Simulation summary

Formula; Space group; Case; Theory; Remark; Result
vysotskite (PdS); P42/m; neutral Pd vacancy, site 2c at 0 0.5 0, Pd-rich; r2SCAN meta-GGA; -; "formation energy of the unrelaxed defect 2.70 eV; change in net magnetic moment 0.0 Bohr magnetons"
β-Ga2O3; C2/m; N on O's site next to S on O's site; r2SCAN meta-GGA; -; "metastable charge-state transition level (4+/3+) referenced to the VBM -0.16 eV; metastable charge-state transition level (3+/2+) referenced to the VBM 0.45 eV; metastable charge-state transition level (2+/+) referenced to the VBM 0.24 eV; metastable charge-state transition level (+/0) referenced to the VBM 2.38 eV; metastable charge-state transition level (0/−) referenced to the VBM 1.72 eV"
Co2AlSi2; P-3m1; neutral Si vacancy, Si-rich; r2SCAN meta-GGA; ends as Co on Si's site beside a vacancy of Co; formation energy of the unrelaxed defect 3.56 eV
PdNbZr2; P4/mmm; (101)-oriented surface, terminated by Zr over Pd; r2SCAN meta-GGA; -; workfunction 3.33 eV
Al12AuY4; Im-3m; (111)-oriented surface, terminated by Au over 3 Al; r2SCAN meta-GGA; -; workfunction 4.36 eV
HfO2; Pca21; Sr on Hf's site next to Ti on Hf's site; PBE0; "the host may rearrange around Sr_Hf–Ti_Hf(+2); the host may rearrange around Sr_Hf(+2)"; pair binding energy for Sr_Hf^{2+} + Ti_Hf^{0} → (Sr_Hf-Ti_Hf)^{2+} (positive means attraction) 0.62 eV
Bi2O2Se (bismuth oxyselenide); C2/c; oxygen interstitial (O_i); r2SCAN+rVV10 with HSE06 band edges; -; "ZPL energy for hole capture by the +1 charge state 0.87 eV; E_rel (h⁺ capture at q = +1) 0.82 eV"
CaNiAs; P-6m2; (0001) surface, ending in half a plane of Ca over NiAs; r2SCAN meta-GGA; -; workfunction 1.66 eV
AlFe4VSi2; R-3m; (10-11)-oriented surface, terminated by Fe over Si, Fe and V, from the bulk band edges; r2SCAN meta-GGA; -; ionization potential 4.26 eV
BeLiN; P21/c; substitutional silicon impurity at the nitrogen site (Si_N); r2SCAN with HSE06 band edges; -; "charge-state transition level (0/−) referenced to the VBM 2.54 eV; charge-state transition level (0/−) under the CBM 1.36 eV"
Sn2Te5; C2/m; (100) surface, ending in SnTe over Te; r2SCAN+rVV10; -; surface energy σ 0.20 J/m²
BaCaGeS4; P21/m; (001) surface, ending in Ba over S; r2SCAN+rVV10; -; surface energy σ 0.56 J/m²
C22H24O16Pr2; P-1; -; r2SCAN+rVV10; -; mean atomic volume 10.1 A^3/atom
SbAsSe3; Pnma; substitutional tin impurity at the arsenic site (Sn_As); r2SCAN+rVV10 with HSE06 band edges; further charges may be stable; emission FWHM at 300 K for hole capture in charge state -1 0.24 eV
Al4CdAs4S; R3m; (11-20)-oriented surface, terminated by Al4CdAs4S over Al4CdAs4S; r2SCAN meta-GGA; -; "empty surface state depth below EC 0.46 eV; mean of the two principal surface stresses (tension positive) 0.5 N/m"
Bi2OSe2; P4/nmm; (001)-oriented surface, terminated by Se over Bi, from the bulk band edges; HSE06 hybrid DFT; -; EA 4.55 eV
C8H8Cu2N8; P21/c; carbon-site vacancy (V_C), atomic position 4e: 0.44, 0.56, 0.8; r2SCAN+rVV10 with HSE06 band edges; -; "number of unpaired spins in charge state 0 0.00; number of unpaired spins in charge state -1 1"
Ag3SbS4; I-42m; (001)-oriented surface, terminated by a half-occupied layer of Ag over 2 S, from the bulk band edges; r2SCAN meta-GGA; -; EA 4.96 eV
NbGaBa2O6; Fm-3m; barium-site vacancy (V_Ba); HSE06 hybrid DFT; -; "charge-state transition level (0/2−) referenced to the VBM 0.76 eV; charge-state transition level (0/2−) under the CBM 4.05 eV"
Al8Cu4U; I4/mmm; (101)-oriented surface, terminated by a half-occupied layer of Al over UCu2Al2; r2SCAN meta-GGA; -; workfunction 4.00 eV
In2BaP2; P63/mmc; (10-10)-oriented surface, terminated by In (out of InP) over P (out of InP) and Ba; r2SCAN+rVV10; -; theoretical Eg,surf 0.00 eV
InPd2Sr5; I4/mcm; (001)-oriented surface, terminated by a half-occupied layer of In over 2 Sr; r2SCAN meta-GGA; -; mean of the two principal surface stresses (tension positive) 0.0 N/m
C15 GdFe2; Fd-3m; (110) surface, ending in half a plane of Fe over GdFe; r2SCAN meta-GGA; -; workfunction 3.53 eV
Mg4Al; Immm; (001) surface, ending in Mg over Mg and Al; r2SCAN meta-GGA; -; mean of the two principal surface stresses (tension positive) 0.8 N/m
RuAs; Pnma; -; r2SCAN meta-GGA; -; formation energy -0.31 eV atom⁻¹
SnPtO4; I41md; (211)-oriented surface, terminated by O over Pt, O, O and Sn, from the bulk band edges; r2SCAN meta-GGA; -; EA 5.55 eV
Ga4Co3Mn; P4/mmm; (100)-oriented surface, terminated by 4 Ga over MnCo3 and, on the other side, terminated by MnCo3 over 4 Ga; r2SCAN meta-GGA; -; "mean surface energy γ 2.00 J/m²; mean direction-averaged surface stress (tensile positive) 1.7 N/m"
HfZrO4 (HZO); Cmmm; (010)-oriented surface, terminated by O over HfZrO2, from the bulk band edges; r2SCAN meta-GGA; -; EA 3.54 eV
monoclinic ZrO2; P21/c; Al on Zr's site next to C on O's site; PBE0; -; "pair binding energy for Al_Zr^{-} + C_O^{3+} → (Al_Zr-C_O)^{2+} (positive means attraction) 2.64 eV; pair binding energy for Al_Zr^{-} + C_O^{2+} → (Al_Zr-C_O)^{+} (positive means attraction) 2.41 eV; pair binding energy for Al_Zr^{-} + C_O^{2-} → (Al_Zr-C_O)^{3-} (positive means attraction) -0.33 eV"
Bi2Ge0.75Mn0.25Te4; R-3m; disordered solid solution; r2SCAN+rVV10; -; formation energy -0.23 eV atom⁻¹
alpha-bismuth(III) oxide; -; (11-1)-oriented surface, terminated by O over Bi, Bi, O and BiO2; r2SCAN meta-GGA; -; surface energy σ 0.36 J/m²
MgAl2S4 (magnesium thioaluminate); R-3m; aluminum-site vacancy (V_Al); HSE06 hybrid DFT; further charges may be stable; "charge-state transition level (+/−) referenced to the VBM 0.96 eV; charge-state transition level (+/−) under the CBM 2.02 eV; charge-state transition level (−/3−) referenced to the VBM 1.69 eV; charge-state transition level (−/3−) under the CBM 1.29 eV"